crystal	symmetry	theory	remark	formation energy from the elements [eV per atom]	experiment
MgCdAg2Sc2Te6	#1	PET-OMat-S (machine-learned potential)	-	-0.66	-
Sr4Po3S	#221	PET-MAD-S 1.6 (machine-learned potential)	-	-1.86	-
PtCd2	Fm-3m	DFT-r2SCAN	-	-0.30	-
ScMnFeCo3	R3m	DFT-PBEsol	-	-0.14	-
W2ZrMoS8	P3m1	r²SCAN+rVV10	-	-1.10	-
BeZnSe2	#31	DFT (LDA)	doubtful: it includes the strain energy of another functional's geometry	-0.72	-
SrIr3B2	#191	DFT-r2SCAN	-	-0.57	-
Sc4TeSe5	#5	AM05	-	-1.61	-
SrYPt2	#38	r²SCAN+rVV10	doubtful: it includes the strain energy of another functional's geometry	-1.04	-
Sr3PCl3	#221	PET-OMAD-S (machine-learned potential)	-	-2.08	-
CsAgCdSe2	#67	PBEsol+D3	doubtful: it includes the strain energy of another functional's geometry	-0.69	-
Ni7Al	#139	DFT-r2SCAN	-	-0.20	-
MgNiTh2N4	#25	SCAN	doubtful: it includes the strain energy of another functional's geometry	-1.12	-
Ni5Pb	#155	DFT-HSE06	doubtful	0.07	-
NaBa2SbO	P4/mmm	DFT (LDA)	-	-1.70	-
Ag4H3F	I4/mmm	DFT-r2SCAN	-	-0.04	-
Ca2Pd2Zn	#71	rev-vdW-DF2	doubtful: it includes the strain energy of another functional's geometry	-0.68	-
HfZr3Zn2	P4mm	r²SCAN+SOC	-	-0.20	-
LaSc2NC2	#164	mBEEF	-	-0.49	-
MgCd2Sn2Se5	R3m	DFT-PBEsol	-	-0.61	-
TaMoAu2	#65	r²SCAN-L	-	0.17	-
SrZrO3	#194	r²SCAN+rVV10	-	-3.53	SrZrO3 (Pnma): formation enthalpy -422.6 kcal/mol (298 K)
ZnV2O6	C2	RPA@r²SCAN	doubtful: it includes the strain energy of another functional's geometry	-2.17	-
CaLaPdCu	#38	DFT-PBEsol	-	-0.43	-
BaSrCuAg	#216	MS-PBEl	-	-0.04	-
Cu6ZnGa	#187	DFT-HSE06	doubtful: it includes the strain energy of another functional's geometry	-0.10	-
YPd2Ag4	#139	DFT-PBEsol	-	-0.24	-
Ca2BiNbO6	#148	DFT (LDA)	doubtful: it includes the strain energy of another functional's geometry	-2.81	-
CoSb2	I4/mcm	DFT-HSE06	-	0.39	CoSb2 (P21/c): formation enthalpy -13 kcal/mol (single crystal, 298 K)
Sn2SSe2Te	P3m1	rVV10	-	-0.26	-
Ti2Cr2CN	Imma	DFT-PBEsol	-	-0.95	-
Na2TlBiIBr5	#1	DFT-r2SCAN	-	-1.31	-